Calculated properties

BeSnAsP [Cc] by harmonic phonons in HSE06 (as a correction to r2SCAN's) => ⟨ω_ph⟩ (HSE06) 277 cm-1, HSE06 zero-point energy 51.5 meV/atom, phonon ω_min over cell-doubling q (HSE06, < 0 if imaginary) 66 cm-1, HSE06 maximum phonon frequency ω_max 589 cm-1, HSE06 rms displacement of Sn along one axis at 0 K 0.0364 Å, HSE06 mean force constant of Sn 196 N/m
monoclinic V2EuK3O8 [P21/m, no. 11] by harmonic phonons in HSE06 (with PBEsol+U's Born charges) => ⟨ω_ph⟩ (HSE06) 324 cm-1, HSE06 zero-point energy 60.3 meV/atom, phonon ω_min over cell-doubling q (HSE06, < 0 if imaginary) 30 cm-1, HSE06 maximum phonon frequency ω_max 971 cm-1, HSE06 rms displacement of V along one axis at 0 K 0.0405 Å, HSE06 mean force constant of V 850 N/m
trigonal ordered Mg0.2Zn0.8O [P3m1, no. 156] by harmonic phonons in HSE06 (as a correction to r2SCAN's) => ⟨ω_ph⟩ (HSE06) 337 cm-1, HSE06 zero-point energy 62.6 meV/atom, phonon ω_min over cell-doubling q (HSE06, < 0 if imaginary) 18 cm-1, HSE06 maximum phonon frequency ω_max 657 cm-1, HSE06 rms displacement of O along one axis at 0 K 0.0536 Å, HSE06 mean force constant of O 205 N/m
rhombohedral TmScB2O6 [R-3, no. 148] by harmonic phonons in HSE06 (as a correction to r2SCAN's) => ⟨ω_ph⟩ (HSE06) 525 cm-1, HSE06 zero-point energy 97.6 meV/atom, phonon ω_min over cell-doubling q (HSE06, < 0 if imaginary) 66 cm-1, phonon ω_max (HSE06) 1401 cm-1
cubic PbSr6O8 [Fm-3m, no. 225] by harmonic phonons in HSE06 (as a correction to r2SCAN's) => ⟨ω_ph⟩ (HSE06) 241 cm-1, HSE06 zero-point energy 44.8 meV/atom, lowest phonon frequency at zone-boundary wavevectors that double the primitive cell (HSE06, imaginary taken as negative) 63 cm-1, HSE06 maximum phonon frequency ω_max 483 cm-1
pyroxene-type GaBiO3 by harmonic phonons in HSE06 (as a correction to r2SCAN's) => ⟨ω_ph⟩ (HSE06) 320 cm-1, HSE06 zero-point energy 59.6 meV/atom, phonon ω_min over cell-doubling q (HSE06, < 0 if imaginary) 6 cm-1, HSE06 maximum phonon frequency ω_max 750 cm-1, HSE06 mean force constant of O 200 N/m, phonon band centre ω_av of O at the HSE06 level 416 cm-1
clinopyroxene MgGeO3 [C2/c] by harmonic phonons in HSE06 (as a correction to r2SCAN's) => ⟨ω_ph⟩ (HSE06) 420 cm-1, HSE06 zero-point energy 78.2 meV/atom, phonon ω_min over cell-doubling q (HSE06, < 0 if imaginary) 82 cm-1, HSE06 maximum phonon frequency ω_max 917 cm-1, HSE06 rms displacement of O along one axis at 0 K 0.0533 Å, HSE06 mean force constant of O 279 N/m
kotoite-type magnesium orthoborate by harmonic phonons in HSE06 (as a correction to r2SCAN's) => ⟨ω_ph⟩ (HSE06) 538 cm-1, HSE06 zero-point energy 100.1 meV/atom, phonon ω_min over cell-doubling q (HSE06, < 0 if imaginary) 86 cm-1, HSE06 maximum phonon frequency ω_max 1438 cm-1, HSE06 rms displacement of O along one axis at 0 K 0.0523 Å, HSE06 mean force constant of O 340 N/m
orthorhombic SnCdAsP [I212121, no. 24] by harmonic phonons in HSE06 (as a correction to r2SCAN's) => ⟨ω_ph⟩ (HSE06) 172 cm-1, HSE06 zero-point energy 32.1 meV/atom, phonon ω_min over cell-doubling q (HSE06, < 0 if imaginary) 45 cm-1, HSE06 maximum phonon frequency ω_max 340 cm-1, HSE06 rms displacement of Sn along one axis at 0 K 0.0385 Å, HSE06 mean force constant of Sn 177 N/m
triclinic TiMnCa4O8 [P-1, no. 2] by harmonic phonons in HSE06 (as a correction to r2SCAN's, with PBEsol+U's Born charges) => ⟨ω_ph⟩ (HSE06) 340.6 cm-1, HSE06 zero-point energy 63.3 meV/atom, phonon ω_min over cell-doubling q (HSE06, < 0 if imaginary) 43 cm-1, phonon ω_max (HSE06) 859 cm-1
rhombohedral Sr6CaSnB6O18 [R-3, no. 148] by harmonic phonons in HSE06 (as a correction to r2SCAN's) => ⟨ω_ph⟩ (HSE06) 472 cm-1, HSE06 zero-point energy 87.8 meV/atom, phonon ω_min over cell-doubling q (HSE06, < 0 if imaginary) 59 cm-1, HSE06 maximum phonon frequency ω_max 1394 cm-1, HSE06 rms displacement of Sr along one axis at 0 K 0.0424 Å, HSE06 mean force constant of Sr 107.5 N/m
orthorhombic V2Ca3O7 [Cmc21, no. 36] by harmonic phonons in HSE06 (with PBEsol+U's Born charges) => ⟨ω_ph⟩ (HSE06) 345 cm-1, HSE06 zero-point energy 64.2 meV/atom, phonon ω_min over cell-doubling q (HSE06, < 0 if imaginary) 65 cm-1, HSE06 maximum phonon frequency ω_max 823 cm-1, HSE06 rms displacement of O along one axis at 0 K 0.0573 Å, HSE06 mean force constant of O 191 N/m
orthorhombic Tm2EuO4 [Pnma, no. 62] by harmonic phonons in HSE06 (as a correction to r2SCAN's, with PBEsol+U's Born charges) => ⟨ω_ph⟩ (HSE06) 277 cm-1, HSE06 zero-point energy 51.5 meV/atom, phonon ω_min over cell-doubling q (HSE06, < 0 if imaginary) 36 cm-1, HSE06 maximum phonon frequency ω_max 624 cm-1, HSE06 rms displacement of O along one axis at 0 K 0.0558 Å, HSE06 mean force constant of O 153 N/m
rock-salt BaO [Fm-3m] by harmonic phonons in HSE06 (as a correction to r2SCAN's) => ⟨ω_ph⟩ (HSE06) 158 cm-1, HSE06 zero-point energy 29.4 meV/atom, lowest phonon frequency at zone-boundary wavevectors that double the primitive cell (HSE06, imaginary taken as negative) 57.8 cm-1, HSE06 maximum phonon frequency ω_max 404 cm-1
langasite-type STGS by harmonic phonons in HSE06 (as a correction to r2SCAN's) => ⟨ω_ph⟩ (HSE06) 397 cm-1, HSE06 zero-point energy 73.8 meV/atom, phonon ω_min over cell-doubling q (HSE06, < 0 if imaginary) 54 cm-1, HSE06 maximum phonon frequency ω_max 1046 cm-1, HSE06 rms displacement of O along one axis at 0 K 0.0586 Å, HSE06 mean force constant of O 274 N/m
monoclinic HfLi2S3 [C2/m, no. 12] by harmonic phonons in HSE06 (as a correction to r2SCAN's) => ⟨ω_ph⟩ (HSE06) 212 cm-1, HSE06 zero-point energy 39.4 meV/atom, phonon ω_min over cell-doubling q (HSE06, < 0 if imaginary) 42 cm-1, HSE06 maximum phonon frequency ω_max 395 cm-1, HSE06 rms displacement of Li along one axis at 0 K 0.1091 Å, HSE06 mean force constant of Li 21.4 N/m
CaFe2O4-type La2BaO4 by harmonic phonons in HSE06 (as a correction to r2SCAN's) => ⟨ω_ph⟩ (HSE06) 224 cm-1, HSE06 zero-point energy 41.7 meV/atom, phonon ω_min over cell-doubling q (HSE06, < 0 if imaginary) 30 cm-1, HSE06 maximum phonon frequency ω_max 556 cm-1, HSE06 rms displacement of O along one axis at 0 K 0.0653 Å, HSE06 mean force constant of O 97 N/m
cubic ZnBa2TeO6 [Fm-3m, no. 225] by harmonic phonons in HSE06 (as a correction to r2SCAN's) => ⟨ω_ph⟩ (HSE06) 302 cm-1, HSE06 zero-point energy 56.1 meV/atom, phonon ω_min over cell-doubling q (HSE06, < 0 if imaginary) 78 cm-1, HSE06 maximum phonon frequency ω_max 736 cm-1, HSE06 rms displacement of Ba along one axis at 0 K 0.0347 Å, HSE06 mean force constant of Ba 117.3 N/m
trigonal Nb2Mg4O9 [P-3c1, no. 165] by harmonic phonons in HSE06 (as a correction to r2SCAN's) => ⟨ω_ph⟩ (HSE06) 392 cm-1, HSE06 zero-point energy 73.0 meV/atom, phonon ω_min over cell-doubling q (HSE06, < 0 if imaginary) 47 cm-1, HSE06 maximum phonon frequency ω_max 825 cm-1, HSE06 rms displacement of O along one axis at 0 K 0.0533 Å, HSE06 mean force constant of O 227 N/m
orthorhombic Tm2SrO4 [Pnma, no. 62] by harmonic phonons in HSE06 (as a correction to r2SCAN's) => ⟨ω_ph⟩ (HSE06) 283 cm-1, HSE06 zero-point energy 52.6 meV/atom, phonon ω_min over cell-doubling q (HSE06, < 0 if imaginary) 39 cm-1, HSE06 maximum phonon frequency ω_max 631 cm-1, HSE06 rms displacement of O along one axis at 0 K 0.0558 Å, HSE06 mean force constant of O 154 N/m
Mg2HgZnS4 [I-42m] by harmonic phonons in HSE06 (as a correction to r2SCAN's) => ⟨ω_ph⟩ (HSE06) 215 cm-1, HSE06 zero-point energy 39.9 meV/atom, phonon ω_min over cell-doubling q (HSE06, < 0 if imaginary) 39 cm-1, HSE06 maximum phonon frequency ω_max 400 cm-1, HSE06 rms displacement of Zn along one axis at 0 K 0.04862 Å
warwickite-type MgFeO4B by harmonic phonons in HSE06 (as a correction to r2SCAN's, with PBEsol+U's Born charges) => ⟨ω_ph⟩ (HSE06) 495 cm-1, HSE06 zero-point energy 92.0 meV/atom, phonon ω_min over cell-doubling q (HSE06, < 0 if imaginary) 61 cm-1, HSE06 maximum phonon frequency ω_max 1474 cm-1, HSE06 rms displacement of Mg along one axis at 0 K 0.0505 Å, HSE06 mean force constant of Mg 164.6 N/m
orthorhombic TiGeO4 [Cmmm, no. 65] by harmonic phonons in HSE06 (as a correction to r2SCAN's) => ⟨ω_ph⟩ (HSE06) 423 cm-1, HSE06 zero-point energy 78.7 meV/atom, phonon ω_min over cell-doubling q (HSE06, < 0 if imaginary) 104 cm-1, HSE06 maximum phonon frequency ω_max 854 cm-1, HSE06 rms displacement of Ti along one axis at 0 K 0.0393 Å, HSE06 mean force constant of Ti 348 N/m
Li2CdGeO4 [Pmn21] by harmonic phonons in HSE06 (as a correction to r2SCAN's) => ⟨ω_ph⟩ (HSE06) 383 cm-1, HSE06 zero-point energy 71.3 meV/atom, phonon ω_min over cell-doubling q (HSE06, < 0 if imaginary) 58 cm-1, HSE06 maximum phonon frequency ω_max 805 cm-1, HSE06 rms displacement of Ge along one axis at 0 K 0.0363 Å, HSE06 mean force constant of Ge 601 N/m
orthorhombic WLa2N3 [Immm, no. 71] by harmonic phonons in HSE06 (as a correction to r2SCAN's) => ⟨ω_ph⟩ (HSE06) 279 cm-1, HSE06 zero-point energy 51.8 meV/atom, phonon ω_min over cell-doubling q (HSE06, < 0 if imaginary) 27 cm-1, HSE06 maximum phonon frequency ω_max 789 cm-1
orthorhombic dysprosium orthoferrite by harmonic phonons in HSE06 (as a correction to r2SCAN's, with PBEsol+U's Born charges) => ⟨ω_ph⟩ (HSE06) 330 cm-1, HSE06 zero-point energy 61.3 meV/atom, phonon ω_min over cell-doubling q (HSE06, < 0 if imaginary) 67 cm-1, HSE06 maximum phonon frequency ω_max 669 cm-1, HSE06 mean force constant of Fe 251.2 N/m